At the r2SCAN level, Pt2Te (space group P63/mmc) shows a Pt 5d contribution to N(EF) in states per eV per Pt atom of 0.37, a Te 5s contribution to N(EF) in states per eV per Te atom of 0.070 and a Te 5p contribution to N(EF) in states per eV per Te atom of 0.39.
At the r2SCAN level, hexagonal CoS shows a Co 3d PDOS per atom integrated over occupied states of 7.7, a DOS-weighted average of E − EF over occupied Co 3d states of -1.99 eV, a S 3p PDOS per atom integrated over occupied states of 4.7 and a DOS-weighted average of E − EF over occupied S 3p states of -4.99 eV.